First-principles data

Calculations on ZnGa2GeN4 (Pm, #6) with r²SCAN yield a static εr of 10.3.
Calculations on Ba3La4O9 (R3) with GGA-PBEsol yield a static εr of 30.3.
With r²SCAN, we obtain for K2Li2SeTe (P4mm) a static εr of 8.2.
Calculations on ScAl2Ga2N5 (R3m, #160) with GGA-PBEsol yield a static εr of 10.5.
With GGA-PBEsol, we obtain for SrGeTeO6 (P312, #149) a static εr of 9.8.
Calculations on LaLuNb2O8 (Cm, #8) with r²SCAN yield a static εr of 52.7.
With r²SCAN, we obtain for ScNaF4 (P4/mmm, #123) a static εr of 11.6.
Calculations on LiNbO3-type zinc tin trioxide with r2SCAN+D3(BJ)-ATM yield a static εr of 15.5.